According to r2SCAN, Ga (elemental gallium) (Cmcm) has an ε′(633 nm) of -34 and an imaginary dielectric function ε_2(633 nm) of 47.